Ag2InGaSeTe3 (space group P1) was studied in PBEsol, where its formation energy equals -0.3 eV per atom.